1. Pt(111) with 3.7×10¹⁴ F/cm² on its terrace, etch step *PtF4 + *F → PtF5(g) (the Pt is an adatom, and takes F from the terrace), lateral cell area of 1.07 nm²: rev-vdW-DF2//r2SCAN+rVV10 (remark: not checked against measurements; its electronic state is in doubt; other bonds change too; the open-shell product is less sure) ΔE_rxn including desorption of the products 3.48 eV, energy to desorb the gaseous product 3.46 eV, product desorption energy, starting from its lowest-energy adsorption mode found 2.95 eV
2. Si(111) terminated with one H per outermost Si atom, etch step (*Si)SiCl3 → *SiCl + SiCl2(g) (SiCl2 leaving), lateral cell area of 1.15 nm²: HSE06-D3(BJ)//r2SCAN+rVV10 (remark: not checked against measurements) reaction energy to the adsorbed products, before desorption 1.72 eV
3. decomposition of surface-bound CH3I to surface-bound CH3 and iodine adatom on Cu(111): r2SCAN+rVV10//rev-vdW-DF2 (remark: not checked against measurements) ΔE of reaction with adsorbates at infinite separation -1.35 eV
4. NiCl2* -> NiCl* + Cl* on δ-Ni2Si(100) with Ni termination, in the b < a < c setting: optB88-vdW//rev-vdW-DF2 (remark: this method puts whole depositions too far uphill) ΔE of reaction with adsorbates at infinite separation -0.13 eV
5. amorphous SiO2 with one OH group per six Si atoms (Si36O75H6 model), reaction Si-O + HF → Si-F + H-O of one molecule with one Si-O bond, search over bonds of this kind, lowest result: r2SCAN+rVV10 (remark: this method missed its lab check on reaction energies; the glass is a bond-switching model) reaction energy ΔE referenced to the isolated molecule and the bare glass, negative if favorable -0.83 eV
6. reaction tmeda* → CH3N(CH2)CH2CH2N(CH3)CH3* + H* on Si-terminated CoSi2(111), tmeda: tetramethylethylenediamine: RPBE//rev-vdW-DF2 (remark: not checked against measurements) ΔE of reaction with adsorbates at infinite separation 0.40 eV
7. CH3* + O* -> CH2* + OH* on W (110): optB88-vdW//rev-vdW-DF2 (remark: not checked against measurements) ΔE of reaction with adsorbates at infinite separation 0.88 eV
8. the reaction chd* → cyclo[CH2CHCHCHCHCH]* + H* on Si-terminated hexagonal MoSi2(10-11), chd: 1,3-cyclohexadiene: r2SCAN+rVV10//rev-vdW-DF2 (remark: not checked against measurements) ΔE of reaction with adsorbates at infinite separation 0.18 eV
9. CH3C(O)CHCCH2* → CH3CO* + CH2CCH* on Si-terminated IrSi(011) (lattice parameters b < a < c): optB88-vdW//rev-vdW-DF2 (remark: not checked against measurements) ΔE of reaction with adsorbates at infinite separation 0.52 eV
10. reaction Mo(PhEt)2* + O* → Mo(cyclo[C(CHCH3)CHCHCHCHCH])(PhEt)* + OH* on Mo(110), PhEt: ethylbenzene: RPBE//rev-vdW-DF2 (remark: this method puts whole depositions too far uphill) ΔE of reaction with adsorbates at infinite separation -1.07 eV
11. amorphous TiO2 with 4.1×10¹⁴ OH/cm², reaction Ru(tmm)(CO)3 → Ru(tmm)(CO)2* + CO (Ru(tmm)(CO)3 = tricarbonyl(trimethylenemethane)ruthenium) at a full inhibitor layer of pyridine (bound by pyridine + H* → C5H6N*; 1.4 per nm²), lateral cell area: 1.46 nm²: rev-vdW-DF2//r2SCAN+rVV10 (remark: not checked against measurements; one patch of a glass that a learned potential made; the reference layer relaxed to a lower form; the separated products may be too high) energy of the separated products relative to the separated reactants 0.76 eV
12. Ge-terminated Si(001)-(2×1), clean apart from the reaction site, with Ge as the top atomic layer, reaction SiH2* → Si* + H2(g) (elimination from an adsorbed fragment; the group's H leaves with one of its own H atoms) bridging the two atoms of one dimer (Ge and Ge), 2.36 nm² slab cell: rev-vdW-DF2//r2SCAN+rVV10 (remark: not checked against measurements) overall reaction energy, products separated 1.24 eV, reaction energy to the adsorbed products, before desorption 1.17 eV, desorption energy of the volatile product 0.07 eV
13. clean (100) surface of TiN, reaction MoOF4 → MoF4* + O*, lateral cell area: 1.16 nm²: r2SCAN+rVV10 (remark: not checked against measurements) adsorbed-product state energy with respect to the isolated reactants -4.52 eV
14. CH3N(C)CH3* + O* -> CH3N(C)CH2* + OH* on Ru (0001): r2SCAN+rVV10//rev-vdW-DF2 (remark: not checked against measurements) ΔE of reaction with adsorbates at infinite separation 0.75 eV
15. amorphous GeO2, reaction Ge-O + HF → Ge-F + H-O of one molecule with one Ge-O bond, at one 1.76 Å bond picked for a low transition state, with the attacked Ge bonded to 4 O, and the leaving O to 2 Ge at an angle of 110° to the bond: rev-vdW-DF2 on r2SCAN+rVV10 geometries (remark: the same calculation in r2SCAN+rVV10 missed its lab check on reaction energies; a learned potential made the glass; the attacked bond doesn't fully break) reaction energy ΔE referenced to the isolated molecule and the bare glass, negative if favorable -0.50 eV
16. elementary step *HCO → *CH + *O on the Ni/Si-terminated (010) facet of NiSi in the cell setting with b < a < c: rev-vdW-DF2 (remark: not checked against measurements) ΔE of reaction with adsorbates at infinite separation -1.08 eV